DFT results

## AlSiP3 (001) (space group Pnma), 12.1 Å film
LDA results
remark: doubtful: it includes the strain energy of another functional's geometry
specific surface energy: 0.89 J/m²

## PtPd2Ge4 (11-20) (space group R-3m), 5.9 Å film
PBEsol results
specific surface energy: 1.06 J/m²

## Si3C2Ge (100) (space group Pmn21), 4.7 Å film
LDA results
remark: doubtful: it includes the strain energy of another functional's geometry
specific surface energy: 2.20 J/m²

## LuIrSn (space group P-62m), (10-10) surface, 12.9 Å film
PBEsol results
specific surface energy: 1.61 J/m²

## SrAgIn2 (11-20) (space group R-3m), 9.3 Å film
optPBE-vdW results
specific surface energy: 0.67 J/m²

## Fe2Ir (100) (space group C2/m), 8.3 Å film
HISS results
remark: doubtful: it includes the strain energy of another functional's geometry
specific surface energy: 2.52 J/m²

## MnNiSn (space group F-43m), (110) surface, 8.2 Å film
r2SCAN+rVV10 results
specific surface energy: 1.53 J/m²

## La2NiGa6 (110) (space group Fm-3m), 12.5 Å film
HSE06 results
remark: doubtful: it includes the strain energy of another functional's geometry
specific surface energy: 1.11 J/m²

## Hf4PdCu (110) (space group P4/mmm), 9.0 Å film
N12 results
remark: doubtful: it includes the strain energy of another functional's geometry
specific surface energy: 2.08 J/m²

## MgPt2Zn2Ga2 (11-20) (space group R-3m), 10.8 Å film
r2SCAN+D3(BJ)-ATM results
remark: doubtful: it includes the strain energy of another functional's geometry
specific surface energy: 1.36 J/m²

## Mg3RhCu2 (110) (space group P4/mmm), 8.9 Å film
PBEsol results
specific surface energy: 1.35 J/m²

## NbMo2Pt (110) (space group Ama2), 10.2 Å film
r2SCAN results
specific surface energy: 2.69 J/m²